Simulation summary

When the H_i defect in Ac2Pt [Fd-3m, cubic] is calculated with r2SCAN meta-GGA, the Eb of one added H atom is 0.98 eV, the lattice volume expansion due to a single hydrogen interstitial is -8.9 Å3 and the change in total magnetic moment of the cell on adding one H atom is 0.63 μ_B.

We ran r2SCAN meta-GGA on interstitial H in CaMg2Al20 [P4/nmm] and found that its Eb of one added H atom is 0.39 eV, its lattice volume expansion due to a single hydrogen interstitial is 1.2 Å3 and its change in total magnetic moment of the cell on adding one H atom is 0.00 μ_B.

We ran r2SCAN meta-GGA on the H_i defect in UCu4Al8 [I4/mmm, tetragonal] and found that its Eb of one added H atom is -0.57 eV, its lattice volume expansion due to a single hydrogen interstitial is 1.6 Å3 and its change in total magnetic moment of the cell on adding one H atom is 0.03 μ_B.

When the H_i defect in Lu5Pt2Sb [I4/mcm, tetragonal] is calculated with r2SCAN meta-GGA, the Eb of one added H atom is 1.06 eV, the lattice volume expansion due to a single hydrogen interstitial is 2.5 Å3 and the change in total magnetic moment of the cell on adding one H atom is 0.00 μ_B.

When interstitial H in TiWB4 [P6/mmm] is calculated with r2SCAN meta-GGA, the Eb of one added H atom is -2.10 eV, the lattice volume expansion due to a single hydrogen interstitial is 2.3 Å3 and the change in total magnetic moment of the cell on adding one H atom is 0.00 μ_B.

When interstitial H in HoPaAl4 [P6/mmm] is calculated with r2SCAN meta-GGA (remark: 4f moments left out), the Eb of one added H atom is 0.13 eV, the lattice volume expansion due to a single hydrogen interstitial is 5.5 Å3 and the change in total magnetic moment of the cell on adding one H atom is 0.86 μ_B.

When the H_i defect in LaLuCu4 [P6/mmm, hexagonal] is calculated with r2SCAN meta-GGA, the Eb of one added H atom is 0.44 eV, the lattice volume expansion due to a single hydrogen interstitial is 3.1 Å3 and the change in total magnetic moment of the cell on adding one H atom is 0.00 μ_B.

We ran r2SCAN meta-GGA on the H_i defect in Mg2HfZrAs4 [I-4m2, tetragonal] and found that its Eb of one added H atom is -1.13 eV, its lattice volume expansion due to a single hydrogen interstitial is 2.6 Å3 and its change in total magnetic moment of the cell on adding one H atom is 0.00 μ_B.

When the H_i defect in Sm2MgSiO6 [R-3, rhombohedral] is calculated with r2SCAN meta-GGA (remark: 4f moments left out), the Eb of one added H atom is -3.40 eV, the lattice volume expansion due to a single hydrogen interstitial is 5.1 Å3 and the change in total magnetic moment of the cell on adding one H atom is 1 μ_B.

We ran r2SCAN meta-GGA on the H_i defect in C15 LaNi2 and found that its Eb of one added H atom is 0.22 eV, its lattice volume expansion due to a single hydrogen interstitial is 4.9 Å3 and its change in total magnetic moment of the cell on adding one H atom is 0.00 μ_B.

When the H_i defect in Pd9Tl2Pb [P4/mmm, tetragonal] is calculated with r2SCAN meta-GGA, the Eb of one added H atom is 0.53 eV, the lattice volume expansion due to a single hydrogen interstitial is 2.1 Å3 and the change in total magnetic moment of the cell on adding one H atom is 0.00 μ_B.

When the H_i defect in Sm3Y2Pd2Sb [Fmm2, orthorhombic] is calculated with r2SCAN meta-GGA (remark: 4f moments left out), the Eb of one added H atom is 1.09 eV, the lattice volume expansion due to a single hydrogen interstitial is 1.6 Å3 and the change in total magnetic moment of the cell on adding one H atom is 0.00 μ_B.

When the H_i defect in LuMg3 [I-43m, cubic] is calculated with r2SCAN meta-GGA, the Eb of one added H atom is 0.99 eV, the lattice volume expansion due to a single hydrogen interstitial is 1.3 Å3 and the change in total magnetic moment of the cell on adding one H atom is 0.00 μ_B.

We ran BEEF-vdW on interstitial H in beta-MgPd3 [Pm-3m] and found that its Eb of one added H atom is 0.18 eV, its lattice volume expansion due to a single hydrogen interstitial is 2.4 Å3 and its change in total magnetic moment of the cell on adding one H atom is 0.00 μ_B.

We ran r2SCAN meta-GGA on the H_i defect in TaNiGe [Pnma, orthorhombic] and found that its Eb of one added H atom is -0.31 eV, its lattice volume expansion due to a single hydrogen interstitial is 2.2 Å3 and its change in total magnetic moment of the cell on adding one H atom is 0.00 μ_B.

We ran r2SCAN meta-GGA on the H_i defect in ThRu3B2 [P6/mmm, hexagonal] and found that its Eb of one added H atom is -0.11 eV, its lattice volume expansion due to a single hydrogen interstitial is 3.2 Å3 and its change in total magnetic moment of the cell on adding one H atom is 0.00 μ_B.